DFT (r2SCAN) run on Ga₁₀Ru₄CaSr (#12) (remark: doubtful: the cell and its end members may not have kept one structure) finished: energy of mixing from SrRu2Ga5 and CaRu2Ga5 in the Immm structure = -7.581 meV/atom